First-principles data

* tetragonal NaMgBi (P4/nmm, no. 129): DFT (r2SCAN) cell volume per atom 28.9 Å³ per atom
* ScCoGeH2 (Cm), no spin: r2SCAN+rVV10 enthalpy of formation -0.43 eV atom⁻¹
* triclinic Mn<sub>2</sub>TiO<sub>6</sub> (P1, no. 1), transition: Curie: r2SCAN+rVV10 fit to orders, Monte Carlo Curie temperature from exchange parameters fitted to energies of magnetic configurations 22 K
* SrZrSe3 (Pnma): r2SCAN+rVV10 computed bandgap 0.39 eV
* NaNbO3 (Pmc21): DFT (r2SCAN) computed minimum direct band gap 2.89 eV; vs experimental value: optical gap 3.52 eV (orthorhombic, powder, diffuse reflectance Tauc plot)
* UCo4B4 (P42/nmc), no spin: DFT (r2SCAN) computed bandgap 0.00 eV
* tetragonal KNiGe (P4/nmm, no. 129): r2SCAN+rVV10 enthalpy of formation -0.16 eV atom⁻¹
* monoclinic CuNi(TeO<sub>3</sub>)<sub>2</sub> (P2<sub>1</sub>/c, no. 14), element: Cu: PBEsol+U+V (U and V by linear response) maximum atomic moment m<sub>max</sub> within PBEsol+U+V 1.71 μB
* rhombohedral TlGeI<sub>3</sub> (R3c, no. 161): hybrid DFT (HSE06) computed minimum direct band gap 1.99 eV
* orthorhombic Ti<sub>2</sub>Co<sub>2</sub>Pt (Cmcm, no. 63): DFT (r2SCAN) site magnetic moment (max.) 1.29 μB, μ_0M_s 0.00 T, absolute DOS spin polarization at E<sub>F</sub> 0.0 %, energy by which FM order is favored over the best competing order -14 meV per magnetic atom
* triclinic ScCrF<sub>5</sub> (P-1, no. 2): constrained RPA (on PBEsol's bands without spin) Hubbard parameter U of the frontier d bands in the constrained random-phase approximation 5.8 eV, cRPA Hund's coupling J for the frontier d bands 0.48 eV, cRPA U/W ratio of the frontier d bands 9.52, ratio (cost of electron transfer between two ions)/(orbital broadening by hopping) 20.90
* tetragonal KTcCl<sub>6</sub> (I-4, no. 82): hybrid DFT (HSE06) computed bandgap 0.58 eV
* trigonal Li<sub>2</sub>ZrCl<sub>6</sub> (P-31m, no. 162): hybrid DFT (HSE06) computed minimum direct band gap 4.73 eV
* tetragonal BaBe(OH)<sub>4</sub> (I4cm, no. 108), compare: mixture: DFT (LDA) V<sub>LDA</sub> 9.23 Å³ per atom, LDA formation energy -2.023 eV atom⁻¹
* orthorhombic KAs<sub>2</sub>Te (Pnma, no. 62): r2SCAN+rVV10 O<sub>2</sub> uptake by weight in the first reaction step 3.4 %
* monoclinic ZrNI (P2<sub>1</sub>/m, no. 11): r2SCAN+D3 enthalpy of formation -1.64 eV atom⁻¹
* monoclinic LiScSi<sub>2</sub>O<sub>6</sub> (C2/c, no. 15): DFT (PBE) enthalpy of formation -2.91 eV atom⁻¹
* trigonal TlNO<sub>2</sub> (P3<sub>1</sub>21, no. 152): DFT (PBEsol) net magnetization 0.00 μ_B/atom
* YSnAsP (P4/nmm): DFT (r2SCAN) net magnetization 0.00 μ_B/atom
* tetragonal YFe<sub>4</sub>Co<sub>8</sub> (I4/mmm, no. 139): DFT (r2SCAN) net magnetization 1.89 μ_B/atom
* β-Ga<sub>2</sub>O<sub>3</sub> (C2/m, no. 12): DFT (r2SCAN) ρ 5.93 g/cm3, formation energy ΔE<sub>cp</sub> relative to the most competing phases -343 meV/atom, E<sub>coh</sub> per atom 4.93 eV atom⁻¹; vs experimental value: density 5.88 g/cm³ (beta), cohesive energy 4.94 eV per atom (heats of formation)
* CsTaBr2Cl4 (C2/c): r2SCAN+rVV10 enthalpy of formation -1.74 eV atom⁻¹
* monoclinic Mn<sub>2</sub>Cr<sub>3</sub>O<sub>8</sub> (C2/m, no. 12): r2SCAN+U site magnetic moment (max.) 3.73 μB, μ_0M_s 1.35 T, absolute DOS spin polarization at E<sub>F</sub> 100 %, energy by which FM order is favored over the best competing order 4 meV per magnetic atom
* tetragonal Zr<sub>2</sub>Pd<sub>2</sub>In (P4/mbm, no. 127): DFT (r2SCAN) B<sub>0</sub> 139 GPa
* triclinic ZrNbI<sub>5</sub> (P-1, no. 2): hybrid DFT (HSE06) computed minimum direct band gap 1.51 eV
* monoclinic PdTeS (P2<sub>1</sub>, no. 4): r2SCAN+rVV10 net magnetization 0.00 μ_B/atom
* CsTlTiO4 (I-4): DFT (PBE) computed minimum direct band gap 2.55 eV
* tetragonal CsRb<sub>2</sub>HfF<sub>7</sub> (P4/mbm, no. 127), compare: mixture: PBEsol against the same mixture PBEsol decomposition energy ΔE<sub>decomp</sub> (compound minus competing-phase mixture) 20 meV/atom
* chalcopyrite ZnSnSb<sub>2</sub>: r2SCAN+rVV10 G-modulus 27 GPa, Young's modulus E 69 GPa
* tetragonal ScCu<sub>2</sub>Si<sub>2</sub> (I4/mmm, no. 139): DFT (PBE) net magnetization 0.00 μ_B/atom
* monoclinic AgSeS<sub>8</sub> (C2, no. 5): DFT (PBE) ρ 2.26 g/cm3, formation energy ΔE<sub>cp</sub> relative to the most competing phases 34 meV/atom, E<sub>coh</sub> per atom 2.94 eV atom⁻¹
* tetragonal GaAlPoTe<sub>4</sub> (I-4, no. 82): r2SCAN+rVV10 enthalpy of formation -0.36 eV atom⁻¹